| compound | space group | method | E$_{vac}$ − E$_F$ [eV] |
|---|---|---|---|
| (1 1 1)-oriented D03 WTa$_3$ surface | Fm$\bar{3}$m | DFT (r2SCAN) | 3.90 |